Simulation summary

Si (silicon), defect pair of a Cl interstitial defect and a Bi substitutional, M_tot = 1 μ_B at q = +1, M_tot = 0 μ_B at q = 0 by DD-r2SCAN (remark: it has rearranged away from the named sites; one charge is never the lowest (negative U); the pair isn't bound at some charges; such barriers missed their lab check, and real ones can be far lower) => Marcus capture barrier (electron capture at charge +1) 0.64 eV
ordered Mg0.25Zn0.75Se (P-43m), As interstitial defect, ordered compound, μ_i set to the pure elements by HSE06 (remark: a lower state may be missing; the guest may have taken a host atom's site; not checked against measurements) => formation energy with Fermi level at valence band top (charge +3) 0.80 eV
TiC (titanium monocarbide) (Fm-3m), F interstitial defect, F kicks out one C and occupies its site, HF and H2 partial pressures of 1 bar each, neglecting compound formation by PBEsol on rescaled r2SCAN geometries (remark: not checked against measurements) => log10 of the solubility in F atoms per host atom (100 °C) -30.1, log10 of the solubility in F atoms per host atom (400 °C) -18.5, log10 of the solubility in F atoms per host atom (800 °C) -13.0
the reaction O2* → 2 O* on Rh(211) precovered with 5.6 Cl per nm², 1.07 nm² cell by optB88-vdW//rev-vdW-DF2 (remark: the same calculation in rev-vdW-DF2 missed its lab check on clean surfaces' barriers; any barrier to entering the layer is left out; the saddle is mainly another motion than the bond's breaking) => energy of the transition state relative to the gas-phase reactant -0.92 eV
Ru(0001)-p(2×2)-O (θ = 1/4, hcp sites), C atom (bonded to 3 H and C) of intact adsorbed BuPO3H2, coverage 0.57 × 10¹⁴ cm⁻² by r2SCAN+rVV10 => shortest bond length C-H 1.09 Å, longest bond length C-H 1.10 Å, bond length C-C 1.52 Å, height above the adsorbate-free surface's top heavy atom 2.5 Å
pristine (110) facet of Mo, ordered monolayer of the alcohol C8H18O (R-OH → RO* + ½ H2, R = octyl) by r2SCAN+rVV10 on rev-vdW-DF2 geometries (remark: this kind of calculation missed its lab check) => packing density with the lowest energy per molecule (out of 3.58, 4.09 and 4.77) 3.58 molecules/nm²
4H-silicon carbide, defect pair of a Ga-on-Si substitution and a Cl-on-C substitution, 4H polytype, charge -1, spin 1/2, on the hexagonal site of C and the hexagonal site of Si, about C1 symmetry, nucleus: Ga with 3 C at 1.93 to 1.94 Å and 1 Cl at 2.32 Å, part of the defect, 3.83 Å from the atom with the most spin by HSE06 => quadrupole coupling eQVzz/h of ⁶⁹Ga 95.3 MHz, field-gradient asymmetry η 0.04, net spin on the atom (in its Voronoi cell) 0.000 electrons
aqueous-phase SiF3-Ge(SiH3)3, unreacted, with the bond to be attacked shown as a dash by ωB97M-V/SMD//B3LYP-D4 => Si-Ge Wiberg bond order (bond to the leaving group) 0.93, intrinsic atomic orbital charge on the central Si 1.73 e, intrinsic atomic orbital charge on the leaving Ge -0.39 e, HOMO energy -9.930 eV, LUMO energy (may be a diffuse state) 0.764 eV
AlN (aluminum nitride), defect pair of a H interstitial defect and a Ti-on-Al substitution, M_tot = 0 μ_B at q = 0, M_tot = 1 μ_B at q = -1 by DD-r2SCAN + one-dimensional multiphonon theory with HSE06 coupling (remark: such values missed their lab check badly, and real capture can be far faster) => direct multiphonon capture cross-section at 300 K (electron capture at charge 0) 3.6e-20 cm²
amorphous oxide of In and Zn in the atomic ratio 1:3, O atom (of a hydroxyl; neighbours Zn at 2.06 Å (which has 4 O), Zn at 2.07 Å (4 O), In at 2.18 Å (6 O); H at 0.979 Å; 0.98 Å from the defect) at interstitial H (charge +1; as a hydroxyl; nearest metals Zn at 2.3 Å, Zn at 2.5 Å, Zn at 2.5 Å, Zn at 2.5 Å and In at 2.6 Å) by LAK with a full core hole on r2SCAN geometries (remark: such values missed their lab check; a learned potential made the glass) => shift of the onset of the O K-edge absorption (relative to the same atom without the defect) 2.34 eV, shift of the centroid of the O K-edge absorption (relative to the same atom without the defect) 0.80 eV
amorphous In-Ga-Zn oxide (In:Ga:Zn = 3:1:1), O atom (bonded to 1 In and 2 Ga; 2.15 Å from the defect) at interstitial H (charge +1; as a hydroxyl; nearest metals In at 2.6 Å, Ga at 2.7 Å, In at 2.7 Å, In at 2.8 Å and In at 2.8 Å) by r2SCAN (remark: not checked against measurements; a learned potential made the glass; without the cell's charged background, about 0.2 eV higher per unit of positive charge; with the core hole its sign may differ) => initial-state O 1s binding-energy shift (relative to its element's mean in the defect-free film) -0.30 eV, initial-state O 1s binding-energy shift (relative to the same atom without the defect) 0.00 eV
unsupported (0001) nanosheet of 7 cation layers taken from the wurtzite polymorph of ZnO (P6_3mc), 2×2 cell, with 2 × (OH⁻ added on the positive face and H⁺ added on the negative face), doped with 1 Ga for Zn and 1 N for O per 36 Å² cell, dopants in the outermost cation layer at the polarization's positive face by PBEsol on r2SCAN+rVV10 geometries (remark: not checked against measurements; sensitive to the arrangement of H) => change on doping in the vacuum-level step (polarization's positive face minus polarization's negative face) 0.98 eV
ZrCp(NMe2)3 adsorbed on hydroxylated β-Ga2O3(010), with 5.8 terminal OH and 5.8 bridging OH per nm², non-dissociative adsorption, θ = 0.73 nm⁻² by HSE06-D3//r2SCAN+rVV10 (remark: not checked against measurements) => adsorption energy (negative if bound) -1.28 eV
cubic Y2O3 (Ia-3), N on O's site next to interstitial H, charge -1, spin 1/2, about C1 symmetry, nucleus: Y with 6 O at 2.24 to 2.39 Å, 3.75 Å from the atom with the most spin by HSE06 (remark: hardly checked against measurements for such a metal; this charge is never the stable one; the orbital term is left out, and may be large; the isotropic part lacks core polarization) => principal ⁸⁹Y hyperfine value (smallest in size) -23.5 MHz, principal ⁸⁹Y hyperfine value (middle in size) -24.7 MHz, principal ⁸⁹Y hyperfine value (largest in size) -33.0 MHz
amorphous In-Ga oxide (In:Ga = 1:2), In atom (bonded to 5 O; to 6 O without the defect; 3.85 Å from the defect) at interstitial H (charge -1; as H on metal; nearest metals Ga at 1.5 Å, Ga at 1.9 Å, Ga at 2.8 Å, In at 3.0 Å and Ga at 3.1 Å) by LAK on r2SCAN geometries (remark: such values missed their lab check, which had only other elements; a learned potential made the glass; usually not the lowest form at this charge) => quadrupole coupling C_Q of ¹¹⁵In -267 MHz
OsAl (Pm-3m), Au diffusion by exchange with a vacancy, occupying the Al lattice site, associated with a missing Al atom by r2SCAN (remark: not checked against measurements; a lower, disordered structure isn't counted; an upper bound; activation energies built on it missed their lab check) => migration barrier (in all three dimensions) 4.24 eV, top of the highest hop in which the guest moves (above the lowest guest-vacancy pair) 1.10 eV
Rh in place of one Ti atom 1.0 Å below the Si-terminated C49-TiSi2(021) surface, axes a < c < b by r2SCAN+rVV10 on rescaled rev-vdW-DF2 geometries (remark: the same calculation in rev-vdW-DF2 missed its lab check on pure metals; the real surface would probably be partly covered by its own adatoms) => substitution energy (Rh taken from solid Rh, Ti returned to solid Ti) 0.39 eV, segregation energy (from the like site 4.5 Å deep, negative if this site is favored) -1.49 eV
amorphous BN (sp²-bonded) containing one interstitial Rh atom, average of the lowest-energy sites of the cells by r2SCAN (remark: not checked against measurements; the glass is a bond-switching model; the guest binds to a flaw of the glass in some cells) => transition level above valence band (+1/0) 0.71 eV, transition level above valence band (0/-1) 1.47 eV
bare monoclinic WO3(001), etch step *OH + *OH → *O + H2O(g) (H2O forming from OH and a neighbouring OH; once the site has reacted with 2 HF), 1.08 nm² cell by RPBE//r2SCAN+rVV10 (remark: not checked against measurements; a better way to the gas may need less) => desorption energy of the gaseous product 1.45 eV
a-InGaZnO (In:Ga:Zn = 1:1:2), Zn atom (bonded to 4 O; to 5 O without the defect; 2.42 Å from the defect) at an O vacancy (charge +2; the missing O was bonded to 1 In, 1 Ga and 1 Zn; nearest metals In at 2.2 Å, Ga at 2.3 Å, Zn at 2.4 Å, Zn at 3.2 Å and Zn at 3.3 Å) by r2SCAN (remark: such values missed their lab check; a learned potential made the glass) => quadrupole coupling C_Q of ⁶⁷Zn 19.6 MHz, field-gradient asymmetry η 0.82
the first intermediate in the aqueous oxidation of the Ga-P bond of Ga(OH)2(H2O)-PH2 (a cluster model of GaP) by H2O2, 3 further explicit waters, etchant at 1 mol/L, multistep oxidation; at this point: with the bond whole and a new group other than water on the metal by ωB97M-V/SMD//B3LYP-D4 => Ga-P Wiberg bond order (bond to the leaving group) 0.96, intrinsic atomic orbital charge on the central Ga 1.09 e, intrinsic atomic orbital charge on the leaving P -0.21 e
gas-phase dissociative electron attachment e⁻ + YPhCl2 → YPhCl⁻ (rearranged) + Cl by B2GP-PLYP-D3(BJ)//ωB97X-D3(BJ) (remark: not checked against measurements) => thermochemical threshold energy at 0 K 4.13 eV
α-aluminium oxide (R-3c), defect pair of a Mg-on-Al substitution and a F-on-O substitution, charge -1, spin 1/2, about C1 symmetry, nucleus: Mg with 1 F at 1.94 Å and 5 O at 1.95 to 2.16 Å, part of the defect, 3.49 Å from the atom with the most spin by r2SCAN on HSE06 geometries (remark: this charge is never the stable one) => quadrupole coupling eQVzz/h of ²⁵Mg 7.67 MHz, net spin on the atom (in its Voronoi cell) 0.047 electrons
an extra Ni atom in borosilicate glass with four B to 15 Si, mean over cells' lowest sites by DD-PBE0 on r2SCAN geometries (remark: not checked against measurements; the glass is a bond-switching model) => transition level above valence band (+2/+1) 4.47 eV, transition level above valence band (+1/-1) 7.24 eV
individual Zr atom on the (100) surface of Cu by r2SCAN+rVV10 (remark: this method missed its lab check on metal adatoms) => adsorption energy from the free atom (negative if bound) -4.338 eV
Si dangling bond with two Si and one O back bonds near the Si(001)/SiO2 interface, 1.2 Å into the Si from interface 1, total charge 0, reaction: Si• + NH3 → Si-NH2 + H by RPBE (remark: one path at one site in one model; the bonds that change differ from those named; the released atom ends up bonded, not free; only one step of a longer route, starting from an intermediate; the products have a lower arrangement; not checked against measurements) => reverse barrier 0.23 eV
vapor-phase conversion of AlH(CH3)2 to Al((CH3)3CNH)(CH3)2 by protonolysis with (CH3)3CNH2 (byproduct H2) by transition-state theory with Eckart tunneling on r2SCAN-D4//ωB97X-D3(BJ) (remark: the same calculation in ωB97M-V missed its lab check on rates) => log10 of the rate constant in cm³ molecule⁻¹ s⁻¹ (100 °C, high-pressure limit) -12.9, log10 of the rate constant in cm³ molecule⁻¹ s⁻¹ (200 °C, high-pressure limit) -13.4, log10 of the rate constant in cm³ molecule⁻¹ s⁻¹ (300 °C, high-pressure limit) -13.7, log10 of the rate constant in cm³ molecule⁻¹ s⁻¹ (400 °C, high-pressure limit) -13.8
4H-SiC (P63mc) with V on 2.78% of the C sites (1.3×10²¹ cm⁻³), periodic array of neutral dopants, site beside 4 Si (hexagonal), at the undoped r2SCAN lattice, site symmetry m, no spin-orbit coupling by TASK on r2SCAN geometries (remark: not checked against measurements; another form is close in energy, and other methods may prefer it) => magnetic moment per dopant 1 μB, magnetic moment on V 0.93 μB, magnetic moment on V's neighbors -0.05 μB
bare Ge(100)-p(2×2), buckled-dimer reconstruction, reaction MeOH → OMe* + H* (dissociative adsorption), lateral cell area of 1.28 nm² by rev-vdW-DF2//r2SCAN+rVV10 (remark: not checked against measurements) => adsorption energy before reaction (negative if bound) -0.68 eV, reaction energy (from the separated reactants to the product) -0.92 eV, reaction energy (from the separated reactants to the product, at the best site found) -1.09 eV
amorphous oxide of In and Ga in the atomic ratio 1:1, O atom (bonded to 1 In and 2 Ga; 3.70 Å from the defect) at interstitial H (charge -1; as H on metal; nearest metals In at 1.8 Å, Ga at 2.9 Å, Ga at 3.0 Å, Ga at 3.2 Å and Ga at 3.3 Å) by LAK on r2SCAN geometries (remark: such values missed their lab check; a learned potential made the glass; usually not the lowest form at this charge) => quadrupole coupling C_Q of ¹⁷O 3.65 MHz
ordered Hf0.5Zr0.5O2 (Pc), defect pair of an O self-interstitial and a Ta-on-Hf substitution, ordered alloy, lowest-energy configuration for each charge state by HSE06 (remark: the supercell may bias an open shell's anisotropy; not checked against measurements) => transition level above the valence band top at a hydrostatic volume change of -1.5% (-1/-2) 5.005 eV, transition level above the valence band top at a hydrostatic volume change of +1.5% (-1/-2) 4.855 eV, transition level above the valence band top at +2% biaxial strain in the (001) plane (-1/-2) 4.833 eV, transition level above the valence band top at -1% strain under uniaxial stress along [100] (-1/-2) 4.947 eV, transition level above the valence band top at +1% strain under uniaxial stress along [100] (-1/-2) 4.904 eV
GaN (gallium(III) nitride) (P63mc), Ga-site Co at an a+c mixed threading dislocation (TMD), b = (1/3)⟨11-23⟩, u = [0001], gliding on (1-100), lowest-energy core of those found, linear defect density 1/(10.4 Å) by HSE06 on r2SCAN geometries (remark: the same calculation in r2SCAN missed its lab check in Si; may not be converged with the cell's size; the clean core glided as it trapped holes) => binding energy to the dislocation (positive if they attract, Fermi level 1 eV above the valence band) 1.18 eV, binding energy to the dislocation (positive if they attract, Fermi level 2.79 eV above the valence band) 0.86 eV